Simulation summary

crystal & symmetry & case & theory & remark & result \\
\hline
CdSO4 & Cmcm & on the lattice of MgSO4 & HSE06+BSE & - & real part of the complex refractive index at 589 nm with excitonic effects 1.791 \\
F$_8$MgNbO$_2$V & Cm, #8 & [100] axis strained uniaxially by +1.2% & rVV10 & - & lowest ω$_{opt}$(Γ) (< 0 if imaginary) 42.79 cm-1 \\
C$_3$GeSi$_4$ & Pmm2, #25 & +1% isotropic strain within the (001) plane & HSE06 & - & calculated bandgap 0.00 eV \\
FH$_2$K$_2$Rb & I4/mmm, #139 & - & RPA@r2SCAN & - & formation energy from the elements -1.15 eV per atom \\
carborundum & P4$_2$/mnm, #136 & +0.8% isotropic strain within the (001) plane & WC & - & elastic strain energy 1.596 meV/atom; average in-plane stress (tensile positive) 3.644 GPa \\
HgPbS$_3$Te$_2$Zn$_3$ & Cm, #8 & lattice parameters set to CdHgZn$_3$S$_3$Te$_2$ values & r2SCAN & without LO-TO splitting & maximum zone-center phonon frequency (no LO-TO splitting) 341 cm-1 \\
Ag$_3$BaY$_2$ & P4/mmm, #123 & - & WC & - & density of states within about 0.2 eV of the Fermi energy 0.744 states/eV per atom \\
Al$_6$As$_5$P & C222, #21 & -1.5% isotropic strain within the (001) plane & HSE06 & - & calculated bandgap 1.92 eV \\
Al$_2$Ga$_2$PSb$_3$ & Cm, #8 & - & LDA & - & formation energy from the elements -0.22 eV per atom \\
AlBiInSb & Pmm2, #25 & - & vdW-DF2 & - & polycrystalline shear modulus in the Voigt-Reuss-Hill approximation 16.02 GPa; Hill-averaged Young's modulus 40.73 GPa; ν$_H$ 0.271; v$_L$ (polycrystal) 3.138 km/s; speed of sound (shear waves, polycrystal) 1.759 km/s; elastic-constant Debye temperature T$_D$ 173.5 K \\
OSb$_2$Sr$_4$ & I4mm, #107 & - & LDA & doubtful & volume per atom 28.7 Å3/atom \\
Lu$_4$O$_9$Sr$_3$ & R32, #155 & - & MACE-MPA-0+D3(BJ) (machine-learned potential) & - & volume per atom 15.2 Å3/atom \\
Mo3AsP2 & P-6m2 & - & PBEsol & without LO-TO splitting & maximum zone-center phonon frequency (no LO-TO splitting) 442 cm-1 \\
Ag$_2$AuZr & I-4m2, #119 & - & r2SCAN & - & (ρλ)_ab 10.89 10⁻¹⁶ Ω m²; ρλ figure of merit for c-axis transport 16.54 10⁻¹⁶ Ω m² \\
As$_4$In$_5$Sb & I-4m2, #119 & - & r2SCAN & - & elastic stiffness coefficient c$_{44}$ 35.32 GPa; ν$_H$ 0.287; theoretical Vickers hardness (H$_v$, empirical model) 4.063 GPa; v$_L$ (polycrystal) 4.028 km/s; speed of sound (shear waves, polycrystal) 2.203 km/s; elastic-constant Debye temperature T$_D$ 235.8 K \\
GaIn$_4$N$_5$ & C2/m, #12 & lattice parameters set to Sc$_4$GaN$_5$ values & HSE06 & - & avg. NN distance r$_{NN}$ 2.177 Å; ⟨d$_{NN}$⟩ (In site, 6-fold coordination) 2.242 Å \\
In$_4$OSTe$_4$ & Imm2, #44 & - & HSE06 & doubtful: the cell and its end members may not have kept one structure & alloy formation enthalpy from the I41md parent compounds In$_2$STe$_2$ and In$_2$OTe$_2$ 0.728 meV/atom \\
WV3C4 & Pmm2 & - & r2SCAN & - & volume per atom 9.5 Å3/atom \\
Al$_2$Zn$_4$Ba$_2$SiGe & Amm2, orthorhombic & - & r2SCAN & - & a 6.341 Å; cell length b 6.365 Å; lattice constant c 10.77 Å; mass per unit volume 5.280 g/cm³; avg. NN distance r$_{NN}$ 2.763 Å; shortest Ge–neighbor distance in the first coordination shell 2.639 Å \\
C$_4$F$_{12}$P$_2$ & P-1, #2 & - & HSE06+D3(BJ) & - & lowest ω$_{opt}$(Γ) (< 0 if imaginary) 13.90 cm-1 \\
Mg$_2$Pd$_3$Sc & P4/mmm, #123 & - & BEEF-vdW & - & density of states within about 0.2 eV of the Fermi energy 0.464 states/eV per atom \\
Zr6CO2 & P-31m & - & r2SCAN & doubtful & basal-plane resistivity due to electron-phonon scattering at 300 K 145.6 μΩ-cm; 300 K lattice-scattering resistivity along c 132.1 μΩ-cm; electron-phonon coupling strength λ 0.992; electron MFP at 300 K 1.390 nm \\
sodium monouranate & I4/mmm, #139 & - & HSE06 & - & calculated bandgap 4.12 eV \\
Lu$_3$MgY$_2$ & P4/mmm, #123 & - & LDA & - & density of states within about 0.2 eV of the Fermi energy 1.325 states/eV per atom \\